First-principles data

Task: estimate the DFT (r2SCAN) result for Nb4Pd3 (P6/mmm).
Answer: formation energy from the elements -0.21 eV atom⁻¹

Q: What does r²SCAN+D3(BJ) give for Sc6S2Se2Te5 (C2/m, no. 12) (remark: doubtful)?
A: The electron band mass is 0.60 mₑ.